First-principles data

Q: What does rev-vdW-DF2//r2SCAN+rVV10 give for hexafluoroacetylacetone (enol) adsorbed on bare α-quartz SiO2(0001), closed by siloxane bridges (molecular adsorption, coverage 0.70 nm⁻²) (remark: not checked against measurements)?
A: The adsorption energy (negative if bound) is -0.45 eV.

Task: estimate the RPBE-D3//r2SCAN+rVV10 result for Br adatom on amorphous Al₂O₃ with 7.2 OH/nm² (0.90 adsorbates per nm²) (remark: not checked against measurements; one small patch, and a learned potential made the glass; the surface is metastable, as it has a lower form).
Answer: adsorption energy (negative if bound) -1.05 eV and adsorption energy (against half a free Br2 molecule) 0.07 eV

Task: estimate the RPBE//rev-vdW-DF2 result for MoF₅ on Mo(110) with 7.1 preadsorbed F atoms per nm² (A = 1.12 nm²) (remark: the same calculation in rev-vdW-DF2 missed its lab check on clean surfaces; the layer rearranges into a higher form than its reference, and a lower one may exist; it may split as it lands).
Answer: adsorption energy (negative if bound) -1.52 eV

Task: estimate the optB88-vdW//rev-vdW-DF2 result for surface-adsorbed cyclo-CH₂CH₂CH₂CH₂CH₂ on Si-terminated, (101̄1)-oriented hexagonal MoSi₂ (remark: the same calculation in rev-vdW-DF2 missed its lab check).
Answer: adsorption energy (negative if bound) -0.53 eV and formation energy (against CH4(g) and H2(g)) 2.95 eV

Task: estimate the RPBE-D3//r2SCAN+rVV10 result for GaMe3 adsorbed on chlorinated monoclinic HfO2(-111), with 2.3 terminal Cl and 6.9 bridging Cl per nm² (coverage 0.76 per nm², intact) (remark: not checked against measurements).
Answer: adsorption energy (negative if bound) -0.45 eV

Q: What does RPA@PBEsol//r2SCAN+rVV10 give for adsorbed SiCl₄ on Si(111):F with every surface Si site bearing one F (molecular adsorption, coverage 0.87 nm⁻²) (remark: not checked against measurements; an idealized termination)?
A: The adsorption energy (negative if bound) is -0.21 eV.

Q: What does optB88-vdW//rev-vdW-DF2 give for surface-bound CH₂CCH₂ on IrSi (011) in the b < a < c axis setting, Si-terminated (remark: the same calculation in rev-vdW-DF2 missed its lab check)?
A: The adsorption energy (negative if bound) is -1.69 eV and the formation energy (against CH4(g) and H2(g)) is 2.95 eV.

Task: estimate the rev-vdW-DF2//r2SCAN+rVV10 result for BCl₃ on the wurtzite ZnO(101̄0) facet, hydroxylated with 3.0 terminal and 3.0 bridging OH per nm² and carrying 3.0 H₂O per nm² (molecular adsorption, coverage 0.75 nm⁻²) (remark: not checked against measurements; at best metastable, as a reacted form is lower in r2SCAN+rVV10; a bond of the surface opens).
Answer: adsorption energy (negative if bound) -1.63 eV

Q: What does r2SCAN+rVV10 give for atomic F adsorbed on amorphous Si2N2O with 1.7 NH2, 3.4 OH and 3.4 NH per nm² (coverage 0.85 per nm²) (remark: not checked against measurements; one small patch, and a learned potential made the glass; the surface is metastable, as it has a lower form; a bond of the surface opens)?
A: The adsorption energy (negative if bound) is -3.57 eV and the adsorption energy (against half a free F2 molecule) is -2.70 eV.

Task: estimate the RPBE//rev-vdW-DF2 result for atomic Cl adsorbed on Al-terminated θ-CuAl2(001) precovered with 13.7 O per nm² (A = 1.46 nm²) (remark: the same calculation in rev-vdW-DF2 missed its lab check on clean surfaces; the surface itself rearranges; the layer rearranges into a lower form than its reference; the layer has a lower arrangement that the search missed; may include a further rebuilding of the surface).
Answer: adsorption energy (negative if bound) -4.18 eV and change in adsorption energy from the clean surface (positive if weaker) -0.60 eV

Q: What does r2SCAN+rVV10 give for SiCl₄(ads) on clean Pt(111) (molecular adsorption, coverage 0.94 nm⁻²) (remark: this method missed its lab check; partly dissociated, with a bond stretched by over 18%; at best metastable, as a reacted form is lower in r2SCAN+rVV10)?
A: The adsorption energy (negative if bound) is -1.09 eV.

Q: What does rev-vdW-DF2 give for TiCpCl3 adsorbed on Si-terminated C54-TiSi2(111) (remark: this method missed its lab check)?
A: The adsorption energy (negative if bound) is -0.59 eV and the formation energy (against Ti(s), CH4(g), HCl(g) and H2(g)) is 0.55 eV.

Q: What does r2SCAN+rVV10//rev-vdW-DF2 give for C2H2 adsorbed on Al/Co-terminated CoAl(110) (remark: the same calculation in rev-vdW-DF2 missed its lab check; the slab's lower magnetic state isn't used)?
A: The adsorption energy (negative if bound) is -3.48 eV and the formation energy (against CH4(g) and H2(g)) is 1.43 eV.

Task: estimate the RPBE//rev-vdW-DF2 result for SiCl2F2 adsorbed on Si-terminated Mo3Si(110) (remark: the same calculation in rev-vdW-DF2 missed its lab check).
Answer: adsorption energy (negative if bound) 0.21 eV and formation energy (against HF(g), SiH4(g), HCl(g) and H2(g)) -3.47 eV

Task: estimate the RPBE-D3//r2SCAN+rVV10 result for RuCp2 adsorbed on diamond(100)-(2×1), with one H on each dimer atom (molecular adsorption, coverage 0.99 nm⁻²) (remark: not checked against measurements).
Answer: adsorption energy (negative if bound) -0.46 eV

Q: What does rev-vdW-DF2 give for CH3CHCH2 adsorbed on Si-terminated NiSi2(111) (remark: this method missed its lab check)?
A: The adsorption energy (negative if bound) is -1.07 eV and the formation energy (against CH4(g) and H2(g)) is 1.76 eV.